Computed values

r2SCAN run on Mg-La-Ag-Cu compound MgLaAg2Cu2 in #164 finished: minimum optical phonon frequency ω_min at the Γ point (imaginary modes negative) = 64.15 cm^-1
rev-vdW-DF2 run on lead cadmium selenide (PbCd2Se3) in #44 finished: electron effective mass m* = 0.36 m0